aqueous conversion of [Ce(C3H2O4)3(H2O)2]³⁻ (distorted square antiprismatic, doublet, ligand bound by 6 carboxyl O) to [Ce(C3H2O4)3]³⁻ (octahedral, doublet, ligand bound by 6 carboxyl O), balanced by liquid water; ligand, in any protonation state: malonate; PBE0-D3(BJ)/SMD//B3LYP-D4 with no outer waters (remark: not checked against measurements); standard Gibbs energy change at 25 °C: -9.8 kJ mol⁻¹
aqueous conversion of [Sc(C6H5O7)(H2O)4] (distorted pentagonal bipyramidal, singlet, ligand bound by 1 alcohol O and 2 carboxyl O, protonated at carboxyl O) to [Sc(C6H5O7)(H2O)5] (square antiprismatic, singlet, ligand bound by 1 alcohol OH and 2 carboxyl O, protonated at coordinated alcohol O), balanced by liquid water; ligand, in any protonation state: citrate; LC-ωPBE-D3(BJ)/SMD//B3LYP-D4 with no outer waters (remark: not checked against measurements); standard Gibbs energy change at 25 °C: 34.2 kJ mol⁻¹
aqueous conversion of [As(C3H3O4)2(OH)4]⁻ (octahedral, singlet, ligand bound by 2 carboxyl O, protonated at carboxyl O ×2) to [As(C3H2O4)2(OH)2]⁻ (octahedral, singlet, ligand bound by 4 carboxyl O), balanced by liquid water; ligand, in any protonation state: malonate; ωB97M-V/SMD//B3LYP-D4 with 12 explicit outer waters and a learned potential's vibrations (remark: not checked against measurements; unsure by about 10 kJ/mol); standard Gibbs energy change at 25 °C: 23.0 kJ mol⁻¹